Simulation summary

[SevenNet-l3i5 (machine-learned potential)] Mg5ZnGa6 in Immm, substitutional aluminum on the magnesium site (site 1 of 3), 1 of 15 replaced: substitutional energy = 0.26 eV
[HSE06] orthorhombic calcium titanate in Pnma, substitutional lead on the titanium site, 1 of 8 replaced (remark: doubtful: it includes the strain energy of another functional's geometry): substitutional energy = 8.41 eV
[HSE06] Hf3Ge2 in P4/mbm, substitutional bismuth on the hafnium site (4-fold site), 1 of 18 replaced: substitutional energy = 3.03 eV
[r²SCAN+SOC] anti-CdI2-type tantalum hemicarbide, substitutional germanium on the tantalum site, 1 of 18 replaced: substitutional energy = 3.71 eV
[r²SCAN+SOC] Pb8SSe3Te4 in R-3m, Sb substituting for Se, 1 in 6 (remark: doubtful: it includes the strain energy of another functional's geometry): substitutional energy = 1.65 eV
[PBEsol] Hf5GaSb3 in P63/mcm, substitutional germanium on the gallium site, 1 of 4 replaced: substitutional energy = -0.29 eV
[SevenNet-l3i5 (machine-learned potential)] Sc6GeSe2S3 in C2/m, substitutional zirconium on the scandium site (site 2 of 2), 1 of 18 replaced: substitutional energy = 0.73 eV
[PET-OMat-S (machine-learned potential)] CuAu2Te4 in C2/m, substitutional selenium on the tellurium site (7-fold site), 1 of 16 replaced: substitutional energy = 0.07 eV
[HSE06] purple plague (AuAl2) in Fm-3m, substitutional rhenium on the gold site, 1 of 16 replaced (remark: doubtful): substitutional energy = 2.16 eV
[HSE06] SrRu2SiP in I4mm, substitutional manganese on the ruthenium site, 1 of 10 replaced (remark: doubtful): substitutional energy = 1.53 eV
[OFR2] Ba2NiBiO6 in Fm-3m, substitutional manganese on the nickel site, 1 of 4 replaced (remark: doubtful: it includes the strain energy of another functional's geometry): substitutional energy = -3.49 eV
[rSCAN] InAsS4 in I-4, substitutional ruthenium on the arsenic site, 1 of 5 replaced (remark: doubtful: it includes the strain energy of another functional's geometry): substitutional energy = 0.58 eV
[r²SCAN+rVV10] VWN2 in P3m1, substitutional titanium on the vanadium site (site 3 of 3), 1 of 12 replaced (remark: doubtful: it includes the strain energy of another functional's geometry): substitutional energy = -1.25 eV
[BEEF-vdW] SnGeSi10 in P3m1, substitutional carbon on the silicon site (site 9 of 10), 1 of 40 replaced (remark: doubtful: it includes the strain energy of another functional's geometry): substitutional energy = 2.20 eV
[HSE06] In2GaP2Sb in Cm, Zn substituting for In (next to 3 P and 1 Sb), 1 in 12: substitutional energy = 0.33 eV
[PET-OMat-S (machine-learned potential)] Sr2Pt4Zn3Ga in C222, substitutional cobalt on the platinum site (site 1 of 3), 1 of 12 replaced: substitutional energy = 1.90 eV
[PBEsol] RhPt3Al4 in R3, Pd substituting for Pt, 1 in 12: substitutional energy = 0.17 eV
[PBEsol] TaFePd14 in P4/mmm, Pt substituting for Pd (site 4 of 5), 1 in 28: substitutional energy = -0.21 eV
[PBEsol] magnesium cyanamide (MgCN2) in P63/mmc, substitutional indium on the magnesium site, 1 of 18 replaced (remark: doubtful): substitutional energy = 4.01 eV
[r2SCAN] 6R-TaSe2 in R3m, Sr substituting for Ta (site 1 of 2), 1 in 8 (remark: doubtful: it includes the strain energy of another functional's geometry): substitutional energy = 0.57 eV
[r2SCAN] NbFeNi2 in I4/mmm, substitutional tantalum on the niobium site, 1 of 9 replaced: substitutional energy = -0.19 eV
[MACE-MPA-0 (machine-learned potential)] Co3CuAl4 in P4/mmm, substitutional gallium on the aluminum site (13-fold site), 1 of 16 replaced: substitutional energy = 0.59 eV
[r2SCAN] In2GaAl2As5 in I-4m2, Hg substituting for Al, 1 in 6: substitutional energy = 2.14 eV
[HSE06] SiO2 in C2/c, Nb substituting for Si (site 1 of 2), 1 in 18: substitutional energy = 2.48 eV
[PBEsol] Ti2Pd2InGa in P-6m2, Mg substituting for Ti, 1 in 12 (remark: doubtful): substitutional energy = 0.33 eV
[PBEsol] Y6SiS5 in C2/m, substitutional bismuth on the yttrium site (site 1 of 2), 1 of 18 replaced: substitutional energy = 4.16 eV
[PET-MAD-S 1.6 (machine-learned potential)] InGa3PSb3 in P1, substitutional germanium on the antimony site (next to 3 Ga and 1 In), 1 of 12 replaced: substitutional energy = 0.41 eV
[r²SCAN+SOC] PtAuGa2 in P-3m1, substitutional copper on the gold site, 1 of 9 replaced (remark: doubtful: it includes the strain energy of another functional's geometry): substitutional energy = 0.53 eV
[HSE06] Ag2CuTaTe4 in P-42m, substitutional zinc on the copper site, 1 of 4 replaced (remark: doubtful: it includes the strain energy of another functional's geometry): substitutional energy = 0.82 eV
[PBEsol] wurtzite-stannite MgCu2SiSe4, substitutional boron on the copper site, 1 of 8 replaced: substitutional energy = 2.76 eV
[r²SCAN-L] PtAgCuAl9 in P4mm, Pb substituting for Al (site 9 of 9), 1 in 36 (remark: doubtful: it includes the strain energy of another functional's geometry): substitutional energy = 1.56 eV
[PBEsol] Cd3Tl2Sb3 in P-1, substitutional phosphorus on the antimony site (next to 3 Cd and 1 Sb), 1 of 12 replaced: substitutional energy = 0.11 eV